Simulation summary

The (11$\bar{2}$0) surface of chromium aluminum carbide Cr$_{2}$AlC in R$\bar{3}$m (film thickness 5.6 Å) was studied in hybrid DFT (HSE06) (remark: doubtful: it includes the strain energy of another functional's geometry), where its specific surface energy equals 1.57 J m⁻².
B$_{2}$PSb(11$\bar{2}$0) in R3m (film thickness 3.5 Å) was studied in rev-vdW-DF2 (remark: doubtful: it includes the strain energy of another functional's geometry), where its specific surface energy equals 0.98 J m⁻².